Computed values

| Crystal | Space group | Method | Remark | Magnetic moment [Bohr magnetons per atom] |
|---|---|---|---|---|
| Mo2SiO7 | C2, monoclinic | r2SCAN+rVV10 | - | 0.00 |
| MnScThO5 | Pc | r2SCAN+U | the magnetic order is undecided | 0.50 |
| GaMnMg2LaP4 | P3, trigonal | r2SCAN+rVV10 | - | 0.00 |
| ZnMg3Sr2P4 | P-3m1, trigonal | LAK | - | 0.00 |
| IrTi3Sc2O12 | P312, trigonal | r2SCAN+U | the magnetic order is undecided | 0.00 |
| cobalt diphosphide (CoP2) | Pnnm, orthorhombic | r2SCAN+rVV10 | - | 0.00 |
| perovskite cerium tantalum nitride | Pnma, orthorhombic | r2SCANh | - | 0.00 |
| MnMo2Y | I4/mmm, tetragonal | r²SCAN | the magnetic order is undecided | 0.78 |